Simulation summary

atomic fluorine occupying a subsurface interstice of silicon/titanium-terminated Ti5Si3(0001), weakest-bound F at 10.4 atoms/nm² (5/cell), most stable subsurface site at depth ≤ 2.15 Å, others still adsorbed / r2SCAN+rVV10 on rescaled rev-vdW-DF2 geometries (remark: the same calculation in rev-vdW-DF2 missed its lab check on pure metals; the slab may have a lower magnetic state; reference state: metastable, as a structure with one of the layer's atoms under the surface lies lower) / E_rel with respect to F_ads: -1.37 eV
gas-phase complex formed between AlH(CH3)2 and HN(CH3)2 before protolysis releases H2 and leaves Al(N(CH3)2)(CH3)2, 2S+1 = 1 / ωB97X-D3(BJ) / distance between the Al and H atoms whose bond is broken in the reaction: 1.62 Å / bond order (Mayer) of the Al–H bond broken on going from reactants to products: 0.95 / distance between the H and N atoms whose bond is broken in the reaction: 1.02 Å / bond order (Mayer) of the H–N bond broken on going from reactants to products: 0.94 / aluminum–nitrogen distance for the bond that the reaction forms: 2.06 Å / MBO of the Al–N bond that forms in the reaction: 0.48
amorphous phase of ZnSnO3, reaction Zn-O + H2O → Zn-OH + H-O of one molecule with one Zn-O bond, at a representative 2.06 Å Zn–O bond, with the attacked Zn coordinated by 5 O, and the leaving O by 2 Sn and 2 Zn at 104°, 109° and 110° to that bond / r2SCAN+rVV10 (remark: this method missed its lab check on reaction energies; a learned potential made the glass; other bonds change too; the search is unsure in glasses with a metal; the energy may include a settling of the glass) / ΔE_rxn (vs. free molecule + empty glass, negative = favourable): 0.92 eV
amorphous Si3N4 surface bearing 4.3 F nm⁻² and 4.3 NH nm⁻², F atom (bonded to W; one of 6 alike) of intact adsorbed WF6, adsorption density 0.86 nm⁻² / r2SCAN ΔSCF on r2SCAN+rVV10 geometries (remark: not checked against measurements; one small patch, and a learned potential made the glass; the surface is metastable, as it has a lower form; at best metastable, as a reacted form is lower) / F 1s binding-energy shift excluding final-state relaxation, relative to F bound to W in gaseous WF6: -1.74 eV
uncovered (110) face of tungsten, C atom (in CH3N; bonded to 3 H and N) of the adsorbed product of the step NMe2* → NMe* + CH3* (earlier: NMe2 is adsorbed alone), adsorption density 0.88 nm⁻² / r2SCAN ΔSCF on r2SCAN+rVV10 geometries (remark: not checked against measurements; the product may have lower forms) / core-level C 1s binding-energy shift (relative to C bonded to 3 H and N in gaseous HNMe2, after adding the adsorbate-free surface's work function): -1.26 eV / initial-state part of the C 1s shift (relative to C bonded to 3 H and N in gaseous HNMe2, after adding the adsorbate-free surface's work function): 1.35 eV / final-state (screening) part of the C 1s shift (relative to C bonded to 3 H and N in gaseous HNMe2, after adding the adsorbate-free surface's work function): -2.61 eV
entrance-channel complex of the gas-phase Sn(NH2)3Cl + NH3 → Sn(NH2)4 + HCl protolysis, 2S+1 = 1 / PBE0-D3(BJ)//ωB97X-D3(BJ) (remark: not checked against measurements) / relative enthalpy at 298 K (vs. separated reactants): -27.5 kJ/mol
RP Ca5Sn4O13, cell and ions fully relaxed at 0 GPa, Cmc2₁, Ruddlesden-Popper prototype axes ordered a ≤ b / r2SCAN+rVV10 / unit-cell edge length a: 3.963 Å / unit cell parameter b: 3.963 Å / lattice parameter c: 35.378 Å / volume per formula unit: 277.72 Å3
hexagonal La2O3 (No. 164), fluorine incorporated on the oxygen sublattice (FO), O site with 6 La ligands, mean bond length 2.73 Å, net spin moment 1 μB when the charge is 0 and 0 μB when it is -1, metastable geometry at charge -1 / DD-r2SCAN (remark: from an extrapolated curve; such barriers missed their lab check, and real ones can be far lower) / classical barrier for electron capture at charge state 0 (configuration-coordinate diagram): 0.02 eV / Marcus barrier for electron capture in charge state 0: 0.02 eV